First-principles data

Compound  Space group  Functional  Result
Rh4InAs3  Imm2  r²SCAN  modulus of rigidity (G) 65 GPa; Young's modulus of elasticity 173.1 GPa
Mn5Ga  Cmmm  r2SCAN with spin-orbit coupling in second variation  orbital magnetic moment of the most magnetic atom (r2SCAN) 0.002 μ_B
LaPd2ZnAl  P4/nmm  r²SCAN  D_calc 7.53 g/cm3; formation energy ΔEcp relative to the most competing phases 12 meV/atom; crystal binding energy relative to isolated atoms 4.23 eV/atom; DOS(EF) 0.57 per eV per atom
MoSi2-type Ti2Pd (103)  -  r²SCAN  vacuum work function 4.18 eV
AgCuI2 (001)  I-42d  r2SCAN+rVV10  surface formation energy 0.26 J m⁻²
TiWN2  P4/mmm  r²SCAN  volume 9.8 Å^3/atom
Sr3Sb2O6  P-1  HSE  calculated VBM–CBM gap 3.68 eV
CdIn2SiAs4  I-4  r²SCAN  formation energy per atom -0.28 eV/atom